Calculated properties

| crystal | symmetry | system | expt. | functional | remark | computed lowest direct bandgap [eV] |
|---|---|---|---|---|---|---|
| TiSnS₄ | - | isolated sheet | - | PBE | doubtful: the gap is so narrow that the bands may be crossed or inverted | 0.722 |
| SiSe₂ | P-3m1, no. 164 | - | - | GW (G₀W₀@PBE) | - | 1.783 |
| YLu₃Ni₄Sb₄ | P-43m, no. 215 | at 12 GPa | - | HSE03 | - | 0.306 |
| Li₂NbBiO₆ | R3, no. 146 | - | - | PBE | - | 1.688 |
| hexagonal La₂O₃ | - | - | La2O3 (C-form, Ia-3): optical gap 5.6 eV (film, onset of strong absorption, UV absorption edge) | r²SCAN+D4 | - | 4.362 |
| BeSc₃PS₄ | P-43m, no. 215 | - | - | GW (G₀W₀@PBE) | - | 2.291 |
| InAlN2 | P3m1 | +1.5% uniaxial strain along [0001] | Al0.5In0.5N (alloy, wurtzite, P63mc): optical gap 2.56 eV (film, sputtered on sapphire, degenerate n-type 10^20-10^21 cm-3, Burstein-Moss shifted) | GW (G₀W₀@PBE) | - | 1.532 |
| alpha-BiFeO₃ | - | at 10 GPa | - | PBEsol | - | 0.520 |
| TiSi₂O₆ | C2, no. 5 | - | - | MS2 | - | 4.743 |
| AlNbO₄ | P-4m2, no. 115 | at 8 GPa | - | HSE06@PBE | - | 4.336 |
| KLaZr₂O₆ | Pmm2, no. 25 | at 4 GPa | - | PBEsol | - | 3.337 |
| In₄Ga₄SSe₇ | P3m1, no. 156 | at 2 GPa | - | r2SCAN | - | 0.948 |
| MoSSe | Cm, no. 8 | at 2 GPa | - | GFN1-xTB (tight binding) | doubtful: it relaxed to a cell whose proportions differ from the given one's by over 8% | 1.052 |
| SnHfSiO₆ | P2, no. 3 | under biaxial strain of +1% in the (001) plane | - | HSE06@PBE | - | 5.052 |
| HfGe₃O₈ | Immm, no. 71 | - | - | HSE06 | - | 3.095 |
| ZrSi₂O₆ | C222, no. 21 | at 1.5 GPa | - | HSE06@PBE | - | 7.050 |